Calculated properties

When BaZn2Al2 (I4/mmm) is calculated with r2SCAN meta-GGA, the Ba 5p orbital occupancy per atom is 6.0, the centroid of the occupied Ba 5p PDOS (E_F = 0) is -13.25 eV, the Zn 3d orbital occupancy per atom is 10, the centroid of the occupied Zn 3d PDOS (E_F = 0) is -7.35 eV, the Al 3p orbital occupancy per atom is 2.8 and the centroid of the occupied Al 3p PDOS (E_F = 0) is -2.57 eV.
When C4H8BrNO2 (P212121) is calculated with r2SCAN+rVV10, the N 2p orbital occupancy per atom is 3.9, the mean energy of the filled nitrogen 2p states measured from the valence band edge is -7.55 eV, the Br 4p orbital occupancy per atom is 5.7 and the mean energy of the filled bromine 4p states measured from the valence band edge is -0.27 eV.
We ran r2SCAN meta-GGA on Sm3(BO3)S3 (P-1) and found that its S 3p orbital occupancy per atom is 4.7 and its mean energy of the filled sulfur 3p states measured from the valence band edge is -1.82 eV.
When MnNiSb2 (P-3m1) is calculated with r2SCAN meta-GGA, the Sb 5p orbital occupancy per atom is 3.6 and the centroid of the occupied Sb 5p PDOS (E_F = 0) is -3.76 eV.
When TiIrCuZn (I-4m2) is calculated with r2SCAN meta-GGA, the Ti 3d orbital occupancy per atom is 3.0, the centroid of the occupied Ti 3d PDOS (E_F = 0) is -2.40 eV, the Ir 5d orbital occupancy per atom is 8.2, the centroid of the occupied Ir 5d PDOS (E_F = 0) is -3.15 eV, the Cu 3d orbital occupancy per atom is 9.7 and the centroid of the occupied Cu 3d PDOS (E_F = 0) is -3.63 eV.
When Sr6Sn2NSe (Fm-3m) is calculated with r2SCAN+rVV10, the Se 4p orbital occupancy per atom is 5.4 and the centroid of the occupied Se 4p PDOS (E_F = 0) is -3.33 eV.
We ran r2SCAN meta-GGA on Nb5Rh4Pt (P4/mmm) and found that its Nb 4d orbital occupancy per atom is 4.1, its centroid of the occupied Nb 4d PDOS (E_F = 0) is -2.46 eV, its Rh 4d orbital occupancy per atom is 8.2, its centroid of the occupied Rh 4d PDOS (E_F = 0) is -2.98 eV, its Pt 5d orbital occupancy per atom is 8.8 and its centroid of the occupied Pt 5d PDOS (E_F = 0) is -4.11 eV.
We ran r2SCAN+rVV10 on C30H26Cu3N4O10 (P-1) and found that its N 2p orbital occupancy per atom is 3.2, its mean energy of the filled nitrogen 2p states measured from the valence band edge is -5.97 eV, its H 1s orbital occupancy per atom is 0.6, its mean energy of the filled hydrogen 1s states measured from the valence band edge is -6.54 eV, its Cu 3d orbital occupancy per atom is 9.2 and its mean energy of the filled copper 3d states measured from the valence band edge is -2.95 eV.
When anti-Th3P4-type Tb4Bi3 is calculated with r2SCAN+rVV10, the Tb 5d orbital occupancy per atom is 2.2, the centroid of the occupied Tb 5d PDOS (E_F = 0) is -2.32 eV, the Bi 6s orbital occupancy per atom is 1.6, the centroid of the occupied Bi 6s PDOS (E_F = 0) is -11.47 eV, the Bi 6p orbital occupancy per atom is 3.7 and the centroid of the occupied Bi 6p PDOS (E_F = 0) is -3.05 eV.
We ran r2SCAN+U on NaTlNiF6 (P-31c) and found that its Tl 6s orbital occupancy per atom is 0.7, its mean energy of the filled thallium 6s states measured from the valence band edge is -5.49 eV, its Tl 6p orbital occupancy per atom is 0.5, its mean energy of the filled thallium 6p states measured from the valence band edge is -3.44 eV, its Ni 3d orbital occupancy per atom is 8.1 and its mean energy of the filled nickel 3d states measured from the valence band edge is -1.36 eV.
We ran r2SCAN+rVV10 on Cs2Li2CeS4 (C2/m) and found that its Cs 5p orbital occupancy per atom is 5.9, its mean energy of the filled cesium 5p states measured from the valence band edge is -7.82 eV, its Ce 5d orbital occupancy per atom is 2.2, its Ce 4f orbital occupancy per atom is 1.0, its mean energy of the filled cerium 4f states measured from the valence band edge is -0.71 eV and its S 3p orbital occupancy per atom is 5.0.
When yttrium(III) bromide (YBr3) (R-3) is calculated with r2SCAN+rVV10, the Y 4d orbital occupancy per atom is 1.7, the Br 4p orbital occupancy per atom is 5.4 and the mean energy of the filled bromine 4p states measured from the valence band edge is -1.28 eV.
When NiCu5Al2 (Pbam) is calculated with r2SCAN meta-GGA, the Ni 3d orbital occupancy per atom is 9.0, the centroid of the occupied Ni 3d PDOS (E_F = 0) is -1.94 eV, the Cu 3d orbital occupancy per atom is 9.7, the centroid of the occupied Cu 3d PDOS (E_F = 0) is -3.56 eV, the Al 3p orbital occupancy per atom is 2.6 and the centroid of the occupied Al 3p PDOS (E_F = 0) is -4.27 eV.
We ran r2SCAN+rVV10 on LiPb2GaBr6 (R3) and found that its Br 4p orbital occupancy per atom is 5.4 and its mean energy of the filled bromine 4p states measured from the valence band edge is -2.36 eV.
We ran r2SCAN meta-GGA on Y2MnIr4P3 (P-4m2) and found that its Y 4d orbital occupancy per atom is 2.2, its centroid of the occupied Y 4d PDOS (E_F = 0) is -3.20 eV, its Mn 3d orbital occupancy per atom is 5.7, its centroid of the occupied Mn 3d PDOS (E_F = 0) is -2.82 eV, its Ir 5d orbital occupancy per atom is 7.9 and its centroid of the occupied Ir 5d PDOS (E_F = 0) is -3.81 eV.
We ran r2SCAN meta-GGA on titanium(IV) pyrophosphate (TiP2O7) (P2_1) and found that its Ti 3d orbital occupancy per atom is 1.9, its mean energy of the filled titanium 3d states measured from the valence band edge is -3.80 eV, its P 3p orbital occupancy per atom is 1.0, its mean energy of the filled phosphorus 3p states measured from the valence band edge is -5.26 eV, its O 2p orbital occupancy per atom is 5.0 and its mean energy of the filled oxygen 2p states measured from the valence band edge is -2.85 eV.
We ran r2SCAN+rVV10 on SbAsS3 (Pnma) and found that its S 3p orbital occupancy per atom is 4.5 and its mean energy of the filled sulfur 3p states measured from the valence band edge is -2.78 eV.
When Ni3Cu2Ga8 (Cmmm) is calculated with r2SCAN meta-GGA, the Ni 3d orbital occupancy per atom is 8.9, the centroid of the occupied Ni 3d PDOS (E_F = 0) is -2.30 eV, the Cu 3d orbital occupancy per atom is 9.6, the centroid of the occupied Cu 3d PDOS (E_F = 0) is -4.15 eV, the Ga 4s orbital occupancy per atom is 1.1 and the centroid of the occupied Ga 4s PDOS (E_F = 0) is -6.99 eV.
We ran r2SCAN+rVV10 on Sn4BiSb (Pmmm) and found that its Sn 5s orbital occupancy per atom is 1.6, its centroid of the occupied Sn 5s PDOS (E_F = 0) is -6.88 eV, its Sn 5p orbital occupancy per atom is 2.4, its centroid of the occupied Sn 5p PDOS (E_F = 0) is -3.22 eV, its Bi 6s orbital occupancy per atom is 1.8 and its centroid of the occupied Bi 6s PDOS (E_F = 0) is -10.93 eV.
When C11H18N2Sn (P-1) is calculated with r2SCAN+rVV10, the Sn 5p orbital occupancy per atom is 1.4, the mean energy of the filled tin 5p states measured from the valence band edge is -3.65 eV, the C 2p orbital occupancy per atom is 3.0 and the mean energy of the filled carbon 2p states measured from the valence band edge is -5.56 eV.
We ran r2SCAN+rVV10 on C20H10N4O4 (Cmce) and found that its N 2p orbital occupancy per atom is 3.5 and its mean energy of the filled nitrogen 2p states measured from the valence band edge is -4.60 eV.
When Pd5Bi2Sb2 (C2/m) is calculated with r2SCAN meta-GGA, the Pd 4d orbital occupancy per atom is 9.4, the centroid of the occupied Pd 4d PDOS (E_F = 0) is -3.06 eV, the Bi 6s orbital occupancy per atom is 1.9, the centroid of the occupied Bi 6s PDOS (E_F = 0) is -10.79 eV, the Bi 6p orbital occupancy per atom is 3.0 and the centroid of the occupied Bi 6p PDOS (E_F = 0) is -3.53 eV.
We ran r2SCAN meta-GGA on La2RuAgZn (P21/m) and found that its La 5d orbital occupancy per atom is 2.3, its centroid of the occupied La 5d PDOS (E_F = 0) is -1.95 eV, its La 4f orbital occupancy per atom is 0.2, its centroid of the occupied La 4f PDOS (E_F = 0) is -1.61 eV, its Ru 4d orbital occupancy per atom is 7.4 and its centroid of the occupied Ru 4d PDOS (E_F = 0) is -2.01 eV.
We ran r2SCAN+rVV10 on Bi2RhS4Cl (C2/m) and found that its Bi 6s orbital occupancy per atom is 1.9, its mean energy of the filled bismuth 6s states measured from the valence band edge is -10.23 eV, its Bi 6p orbital occupancy per atom is 2.2, its Rh 4d orbital occupancy per atom is 7.8, its mean energy of the filled rhodium 4d states measured from the valence band edge is -2.54 eV and its S 3p orbital occupancy per atom is 4.5.